First-principles data

1. tetragonal (P42/nmc) HfO2 doped with 6.25 at.% Si (cation basis), lattice-matched to the polar phase's (111) plane under +3% biaxial strain, own minimum-energy orientation, cation disorder from a single Hf30Si2O64 SQS: LDA (remark: not checked against measurements; the tetragonal cell is distorted, and is tetragonal only on average) shortest pseudocubic lattice parameter 5.000 Å, median of the three pseudocubic lattice parameters 5.097 Å, length of the longest pseudocubic cell edge 5.149 Å
2. tetragonal (P42/nmc) Hf0.5Zr0.5O2 with Gd on 6.25% of the cation sites and compensating vacancies on 1.56% of the O sites, clamped to the polar phase's (001) plane at +1% biaxial strain, in its own lowest orientation, one quasi-random Hf15Zr15Gd2O63 cell: LDA (remark: not checked against measurements; the tetragonal cell is distorted, and is tetragonal only on average) shortest pseudocubic lattice parameter 5.028 Å, median of the three pseudocubic lattice parameters 5.065 Å, length of the longest pseudocubic cell edge 5.265 Å
3. ZrO2 in the tetragonal P42/nmc structure with Al replacing 12.5% of the cations, charge-balanced by vacancies on 3.12% of the O sites, 0 GPa, Zr28Al4O62 quasirandom supercell, single configuration: LDA (remark: not checked against measurements; the tetragonal cell is distorted, and is tetragonal only on average) shortest pseudocubic lattice parameter 5.001 Å, median of the three pseudocubic lattice parameters 5.031 Å, length of the longest pseudocubic cell edge 5.095 Å
4. Hf0.5Zr0.5O2 in the tetragonal P42/nmc structure with Ca replacing 6.25% of the cations, charge-balanced by vacancies on 3.12% of the O sites, 0 GPa, Hf15Zr15Ca2O62 quasirandom supercell, single configuration: HSE06 (remark: not checked against measurements; the tetragonal cell is distorted, and is tetragonal only on average) shortest pseudocubic lattice parameter 5.102 Å, median of the three pseudocubic lattice parameters 5.109 Å, length of the longest pseudocubic cell edge 5.159 Å
5. Al/F co-substituted tetragonal HfO2 of space group P42/nmc, with Al on 3.12% of cation sites and F on 1.56% of anion sites, 0 GPa, Hf31AlO63F quasirandom supercell, single configuration: PBEsol (remark: not checked against measurements; the tetragonal cell is distorted, and is tetragonal only on average; the atoms moved further after the cell was relaxed, which leaves some stress) shortest pseudocubic lattice parameter 5.042 Å, median of the three pseudocubic lattice parameters 5.042 Å, length of the longest pseudocubic cell edge 5.173 Å
6. HfO2 in the tetragonal P42/nmc structure with Pb replacing 6.25% of the cations, charge-balanced by vacancies on 3.12% of the O sites, 0 GPa, Hf30Pb2O62 quasirandom supercell, single configuration: r2SCAN (remark: not checked against measurements; the tetragonal cell is distorted, and is tetragonal only on average) shortest pseudocubic lattice parameter 5.111 Å, median of the three pseudocubic lattice parameters 5.123 Å, length of the longest pseudocubic cell edge 5.179 Å
7. tetragonal (P42/nmc) ZrO2 with Y on 12.5% of the cation sites and compensating vacancies on 3.12% of the O sites, with the dopants filling adjacent cation planes in turn, normal to the polar phase's a axis, no external stress, supercell composition Zr28Y4O62: LDA shortest pseudocubic lattice parameter 5.077 Å, median of the three pseudocubic lattice parameters 5.078 Å, length of the longest pseudocubic cell edge 5.088 Å
8. monoclinic ZrO2 (P21/c), in-plane lattice fixed to the polar phase's (101) plane at +2% biaxial strain, most stable orientation of this phase: r2SCAN (remark: not checked against measurements) shortest pseudocubic lattice parameter 5.042 Å, median of the three pseudocubic lattice parameters 5.149 Å, length of the longest pseudocubic cell edge 5.173 Å
9. HfO2 in the tetragonal P42/nmc structure with Er replacing 12.5% of the cations, charge-balanced by vacancies on 3.12% of the O sites, 0 GPa, Hf28Er4O62 quasirandom supercell, single configuration: LDA (remark: not checked against measurements; the tetragonal cell is distorted, and is tetragonal only on average) shortest pseudocubic lattice parameter 5.050 Å, median of the three pseudocubic lattice parameters 5.051 Å, length of the longest pseudocubic cell edge 5.067 Å
10. Hf0.5Zr0.5O2 in the tetragonal P42/nmc structure with Nd replacing 18.8% of the cations, charge-balanced by vacancies on 4.69% of the O sites, 0 GPa, Hf13Zr13Nd6O61 quasirandom supercell, single configuration: r2SCAN (remark: not checked against measurements; the tetragonal cell is distorted, and is tetragonal only on average; nearer to cubic than to tetragonal) shortest pseudocubic lattice parameter 5.176 Å, median of the three pseudocubic lattice parameters 5.187 Å, length of the longest pseudocubic cell edge 5.208 Å
11. antipolar orthorhombic HfO2 (space group Pbca) with substitutional tin at 3.12% of cation sites and charge-uncompensated vacancies at 3.12% of O sites, 0 GPa, Hf31SnO62 quasirandom supercell, single configuration: r2SCAN+rVV10 (remark: not checked against measurements) shortest pseudocubic lattice parameter 4.984 Å, median of the three pseudocubic lattice parameters 5.054 Å, length of the longest pseudocubic cell edge 5.221 Å
12. Pca2₁ Hf0.5Zr0.5O2 with 6.25% Sc on cation sites, compensated by vacancies on 1.56% of O sites, lattice-matched to the polar phase's (001) plane under -3% biaxial strain, own minimum-energy orientation, cation disorder from a single Hf15Zr15Sc2O63 SQS: PBEsol (remark: not checked against measurements) shortest pseudocubic lattice parameter 4.883 Å, median of the three pseudocubic lattice parameters 5.076 Å, length of the longest pseudocubic cell edge 5.296 Å
13. ZrO2 in the tetragonal P42/nmc phase with 12.5% gallium and 12.5% tantalum substitution on the cation sublattice, 0 GPa, Zr24Ga4Ta4O64 quasirandom supercell, single configuration: HSE06 (remark: not checked against measurements; the tetragonal cell is distorted, and is tetragonal only on average) shortest pseudocubic lattice parameter 5.031 Å, median of the three pseudocubic lattice parameters 5.038 Å, length of the longest pseudocubic cell edge 5.307 Å
14. antipolar orthorhombic (Pbca) ZrO2 with Cr on 12.5% of the cation sites and compensating vacancies on 3.12% of the O sites, stress-free, one quasi-random Zr28Cr4O62 cell: r2SCAN (remark: not checked against measurements) shortest pseudocubic lattice parameter 5.040 Å, median of the three pseudocubic lattice parameters 5.062 Å, length of the longest pseudocubic cell edge 5.218 Å
15. Pca2₁ ZrO2 with 3.12% Ca on cation sites, compensated by vacancies on 1.56% of O sites, lattice-matched to the polar phase's (001) plane under -2% biaxial strain, own minimum-energy orientation, cation disorder from a single Zr31CaO63 SQS: r2SCAN (remark: not checked against measurements) shortest pseudocubic lattice parameter 4.974 Å, median of the three pseudocubic lattice parameters 5.182 Å, length of the longest pseudocubic cell edge 5.311 Å
16. P42/nmc ZrO2 containing 6.25% uncompensated V_O per O site, no external stress, supercell composition Zr32O60: r2SCAN+rVV10 (remark: not checked against measurements) shortest pseudocubic lattice parameter 5.070 Å, median of the three pseudocubic lattice parameters 5.070 Å, length of the longest pseudocubic cell edge 5.176 Å
17. Pca2₁ ZrO2 with 3.12% Sr on cation sites, compensated by vacancies on 1.56% of O sites, lattice-matched to the polar phase's (111) plane under -2% biaxial strain, own minimum-energy orientation, cation disorder from a single Zr31SrO63 SQS: PBEsol (remark: not checked against measurements) shortest pseudocubic lattice parameter 5.021 Å, median of the three pseudocubic lattice parameters 5.062 Å, length of the longest pseudocubic cell edge 5.222 Å
18. antipolar o-ZrO2 (Pbca) with 12.5% of cation sites occupied by La and 12.5% by Nb, 0 GPa, Zr24La4Nb4O64 quasirandom supercell, single configuration: LDA (remark: not checked against measurements) shortest pseudocubic lattice parameter 5.050 Å, median of the three pseudocubic lattice parameters 5.088 Å, length of the longest pseudocubic cell edge 5.241 Å
19. ZrO2 in the tetragonal P42/nmc phase with 6.25% barium and 6.25% molybdenum substitution on the cation sublattice, 0 GPa, Zr28Ba2Mo2O64 quasirandom supercell, single configuration: HSE06 (remark: not checked against measurements; the tetragonal cell is distorted, and is tetragonal only on average) shortest pseudocubic lattice parameter 5.139 Å, median of the three pseudocubic lattice parameters 5.166 Å, length of the longest pseudocubic cell edge 5.253 Å
20. tetragonal ZrO2 (P42/nmc) with Si on 6.25% of cation sites in a layer-by-layer filling of adjacent cation planes normal to the polar phase's c axis, no external stress, supercell composition Zr30Si2O64: PBEsol (remark: not checked against measurements) shortest pseudocubic lattice parameter 5.047 Å, median of the three pseudocubic lattice parameters 5.062 Å, length of the longest pseudocubic cell edge 5.159 Å
21. polar o-Hf0.5Zr0.5O2 with 6.25% of the cations replaced by Ce, lattice-matched to the polar phase's (111) plane under -3% biaxial strain, own minimum-energy orientation, cation disorder from a single Hf15Zr15Ce2O64 SQS: LDA (remark: not checked against measurements) shortest pseudocubic lattice parameter 4.987 Å, median of the three pseudocubic lattice parameters 5.004 Å, length of the longest pseudocubic cell edge 5.139 Å
22. antipolar orthorhombic (Pbca) HfO2 with Ba on 9.38% of the cation sites and compensating vacancies on 4.69% of the O sites, stress-free, one quasi-random Hf29Ba3O61 cell: r2SCAN+rVV10 (remark: not checked against measurements) shortest pseudocubic lattice parameter 5.032 Å, median of the three pseudocubic lattice parameters 5.144 Å, length of the longest pseudocubic cell edge 5.275 Å
23. ZrO2 in the tetragonal P42/nmc phase with 3.12% strontium and 3.12% molybdenum substitution on the cation sublattice, 0 GPa, Zr30SrMoO64 quasirandom supercell, single configuration: HSE06 (remark: not checked against measurements) shortest pseudocubic lattice parameter 5.093 Å, median of the three pseudocubic lattice parameters 5.102 Å, length of the longest pseudocubic cell edge 5.226 Å
24. Zn-doped monoclinic Hf0.5Zr0.5O2 (P21/c) with Zn on 3.12% of cation sites and charge-compensating vacancies on 1.56% of O sites, 0 GPa, Zr16Hf15ZnO63 quasirandom supercell, single configuration: PBEsol (remark: not checked against measurements) shortest pseudocubic lattice parameter 5.119 Å, median of the three pseudocubic lattice parameters 5.182 Å, length of the longest pseudocubic cell edge 5.290 Å
25. monoclinic HfO2 (P21/c) alloyed with Y and Nb at 6.25% and 6.25% of the metal sites, respectively, 0 GPa, Hf28Y2Nb2O64 quasirandom supercell, single configuration: r2SCAN+rVV10 (remark: not checked against measurements) shortest pseudocubic lattice parameter 5.100 Å, median of the three pseudocubic lattice parameters 5.196 Å, length of the longest pseudocubic cell edge 5.266 Å
26. monoclinic P21/c Hf0.5Zr0.5O2 with 12.5% of the cation sites substituted by Mo and 6.25% left vacant for charge compensation, 0 GPa, Zr14Hf12Mo4O64 quasirandom supercell, single configuration: HSE06 (remark: not checked against measurements) shortest pseudocubic lattice parameter 5.106 Å, median of the three pseudocubic lattice parameters 5.153 Å, length of the longest pseudocubic cell edge 5.371 Å
27. antipolar orthorhombic (Pbca) HfO2 with Ca on 3.12% of the cation sites, compensating vacancies on 1.56% of the O sites and uncompensated vacancies on 1.56% of the O sites, stress-free, one quasi-random Hf31CaO62 cell: PBEsol (remark: not checked against measurements) shortest pseudocubic lattice parameter 4.992 Å, median of the three pseudocubic lattice parameters 5.059 Å, length of the longest pseudocubic cell edge 5.218 Å
28. antipolar orthorhombic Hf0.5Zr0.5O2 (Pbca) with 3.12 cat.% La, 3.12 cat.% Y and charge-compensating oxygen vacancies (1.56% of O sites), 0 GPa, Hf15Zr15LaYO63 quasirandom supercell, single configuration: PBEsol (remark: not checked against measurements) shortest pseudocubic lattice parameter 5.024 Å, median of the three pseudocubic lattice parameters 5.092 Å, length of the longest pseudocubic cell edge 5.252 Å
29. layer-doped t-HfO2 (P42/nmc, Sr cation fraction 6.25%, adjacent cation planes parallel to the polar phase's ac plane filled in succession, charge compensated by vacancies on 3.12% of the O sublattice), no external stress, supercell composition Hf30Sr2O62: r2SCAN (remark: not checked against measurements; the tetragonal cell is distorted, and is tetragonal only on average) shortest pseudocubic lattice parameter 5.112 Å, median of the three pseudocubic lattice parameters 5.128 Å, length of the longest pseudocubic cell edge 5.128 Å
30. Co-substituted Pbca ZrO2 (antipolar orthorhombic), Co/(all cations) = 6.25%, compensating O vacancy site fraction = 3.12%, 0 GPa, Zr30Co2O62 quasirandom supercell, single configuration: LDA (remark: not checked against measurements) shortest pseudocubic lattice parameter 4.974 Å, median of the three pseudocubic lattice parameters 5.045 Å, length of the longest pseudocubic cell edge 5.194 Å
31. P42/nmc ZrO2 containing 1.56% uncompensated V_O per O site, lattice-matched to the (111) plane of the polar phase at +2% biaxial strain, in its own lowest-energy orientation, Zr32O63 supercell: r2SCAN+rVV10 (remark: not checked against measurements) shortest pseudocubic lattice parameter 5.113 Å, median of the three pseudocubic lattice parameters 5.114 Å, length of the longest pseudocubic cell edge 5.242 Å
32. antipolar orthorhombic (Pbca) ZrO2 with Ge on 12.5% of the cation sites, with the dopants filling adjacent cation planes in turn, normal to the polar phase's c axis, no external stress, supercell composition Zr28Ge4O64: r2SCAN (remark: not checked against measurements) shortest pseudocubic lattice parameter 5.032 Å, median of the three pseudocubic lattice parameters 5.035 Å, length of the longest pseudocubic cell edge 5.252 Å